formula  space group  system  functional  remark  ionization potential [eV]
diamond-cubic Ge  Fd-3m  (111) surface, 16.6 Å film, hydrogen-capped  PBE  -  4.43
BiSb3SeTe5  -  neutral Te vacancy (site 2 of 5) in a sheet, 20-atom cell  PBEsol  doubtful  4.71
Ga₂NAs  Pmn2₁, #31  (100) surface plane, slab thickness = 7.1 Å  PBEsol  -  5.28
Ba3P4  Fdd2  (010) surface, 4.6 Å film  PBE  -  2.76